Calculated properties

Crystal & Symmetry & Method & Result \\
\hline
Gd$_2$BaCl$_8$ & #12 & r²SCAN+rVV10 & nearest neighbours (Gd–Cl) 2.78 Å; nearest neighbours (Ba–Cl) 3.13 Å \\
Pd$_5$SrAs$_2$ & #71 & DFT (r2SCAN) & nearest neighbours (Pd–As) 2.40 Å; nearest neighbours (Sr–As) 3.22 Å \\
Rh$_2$Mg$_2$As & #127 & DFT (r2SCAN) & nearest neighbours (Rh–As) 2.38 Å; nearest neighbours (Mg–Rh) 2.68 Å \\
ErCuS2 & Pnma & DFT (r2SCAN) & nearest neighbours (Cu–S) 2.29 Å; nearest neighbours (Er–S) 2.63 Å \\
AgRhCa$_2$ & #225 & DFT (r2SCAN) & nearest neighbours (Ca–Ag) 3.05 Å; nearest neighbours (Ca–Rh) 3.05 Å \\
Tl$_2$SeI$_2$Br$_4$ & #87 & r²SCAN+rVV10 & nearest neighbours (Se–Br) 2.58 Å; nearest neighbours (Se–I) 2.81 Å; nearest neighbours (Tl–Br) 3.47 Å \\
MgCu2Zn & Fm-3m & DFT (r2SCAN) & nearest neighbours (Cu–Zn) 2.60 Å; nearest neighbours (Mg–Cu) 2.60 Å \\
Ga$_5$TiSc$_4$ & #123 & DFT (r2SCAN) & nearest neighbours (Ti–Ga) 2.75 Å; nearest neighbours (Sc–Ga) 2.89 Å \\
KGdAuSe3 & Cmcm & r²SCAN+rVV10 & nearest neighbours (Au–Se) 2.56 Å; nearest neighbours (Gd–Se) 2.90 Å; nearest neighbours (K–Se) 3.30 Å \\
Ga$_2$Zn$_2$Ce & #139 & DFT (r2SCAN) & nearest neighbours (Zn–Zn) 2.42 Å; nearest neighbours (Zn–Ga) 2.55 Å; nearest neighbours (Ce–Zn) 3.25 Å \\
SnPt$_3$Sc$_4$ & #166 & DFT (r2SCAN) & nearest neighbours (Sc–Pt) 2.73 Å; nearest neighbours (Sc–Sn) 2.96 Å \\
CaOsF6 & R-3 & DFT (r2SCAN) & nearest neighbours (Os–F) 1.95 Å; nearest neighbours (Ca–F) 2.26 Å \\
AlWNb$_6$ & #38 & DFT (r2SCAN) & nearest neighbours (Nb–Nb) 2.78 Å; nearest neighbours (Nb–W) 2.80 Å; nearest neighbours (Nb–Al) 2.83 Å \\
SrCu2TiS4 & I222 & DFT (r2SCAN) & nearest neighbours (Cu–S) 2.19 Å; nearest neighbours (Ti–S) 2.28 Å; nearest neighbours (Sr–S) 3.15 Å \\
HgIr(PO4)2 & C2/m & DFT (r2SCAN) & nearest neighbours (P–O) 1.52 Å; nearest neighbours (Ir–O) 1.98 Å; nearest neighbours (Hg–O) 2.05 Å \\
Zr5Mn & C2/m & DFT (r2SCAN) & nearest neighbours (Zr–Mn) 2.85 Å; nearest neighbours (Zr–Zr) 3.01 Å \\
Zr4AgIn5 & P4/mmm & DFT (r2SCAN) & nearest neighbours (Ag–In) 2.98 Å; nearest neighbours (Zr–In) 3.11 Å \\
Fe$_8$TaZrHf$_2$ & #156 & DFT (r2SCAN) & nearest neighbours (Fe–Fe) 2.46 Å; nearest neighbours (Zr–Fe) 2.87 Å; nearest neighbours (Ta–Fe) 2.88 Å; nearest neighbours (Hf–Fe) 2.90 Å \\
Cu$_3$PtPd$_3$ & #148 & DFT (r2SCAN) & nearest neighbours (Pt–Cu) 2.59 Å; nearest neighbours (Pd–Cu) 2.60 Å \\
TcCs$_2$O$_4$ & #62 & DFT (r2SCAN) & nearest neighbours (Tc–O) 1.76 Å; nearest neighbours (Cs–O) 3.03 Å \\
Al$_2$PtBr$_8$ & #12 & r²SCAN+rVV10 & nearest neighbours (Al–Br) 2.25 Å; nearest neighbours (Pt–Br) 2.45 Å \\
ScNiIrSn & F-43m & DFT (r2SCAN) & nearest neighbours (Ir–Sn) 2.75 Å; nearest neighbours (Sc–Ni) 2.75 Å \\
Tm$_3$CeS$_6$ & #11 & DFT (r2SCAN) & nearest neighbours (Tm–S) 2.62 Å; nearest neighbours (Ce–S) 2.90 Å \\
C$_{18}$H$_{18}$N$_4$NiO$_6$ & #2 & r²SCAN+rVV10 & nearest neighbours (H–O) 0.97 Å; nearest neighbours (N–H) 1.02 Å; nearest neighbours (H–C) 1.08 Å; nearest neighbours (C–O) 1.26 Å; nearest neighbours (N–C) 1.32 Å; nearest neighbours (Ni–O) 2.04 Å \\
PtNi & #51 & DFT (r2SCAN) & nearest neighbours (Ni–Pt) 2.60 Å \\
Ir$_2$Ca$_2$GeSi & #99 & DFT (r2SCAN) & nearest neighbours (Ir–Si) 2.41 Å; nearest neighbours (Ir–Ge) 2.52 Å; nearest neighbours (Ca–Ge) 3.06 Å; nearest neighbours (Ca–Ir) 3.06 Å \\
PbBiO$_5$N & #8 & r²SCAN+rVV10 & nearest neighbours (N–O) 1.25 Å; nearest neighbours (Bi–O) 2.23 Å; nearest neighbours (Pb–O) 2.40 Å \\
NpAuLi$_2$O$_6$ & #12 & DFT (r2SCAN) & nearest neighbours (Np–O) 1.81 Å; nearest neighbours (Li–O) 1.96 Å; nearest neighbours (Au–O) 1.98 Å \\
ErLiCs$_2$Br$_6$ & #166 & r²SCAN+rVV10 & nearest neighbours (Li–Br) 2.69 Å; nearest neighbours (Er–Br) 2.73 Å; nearest neighbours (Cs–Br) 3.84 Å \\
RhNi$_6$Fe & #123 & DFT (r2SCAN) & nearest neighbours (Ni–Ni) 2.48 Å; nearest neighbours (Fe–Ni) 2.49 Å; nearest neighbours (Ni–Rh) 2.52 Å \\
Pu$_3$FeBa$_4$O$_{12}$ & #2 & r²SCAN+U & nearest neighbours (Pu–O) 2.05 Å; nearest neighbours (Fe–O) 2.06 Å; nearest neighbours (Ba–O) 2.78 Å \\
Ac$_2$PbCaO$_6$ & #14 & DFT (r2SCAN) & nearest neighbours (Pb–O) 2.17 Å; nearest neighbours (Ca–O) 2.31 Å; nearest neighbours (Ac–O) 2.48 Å \\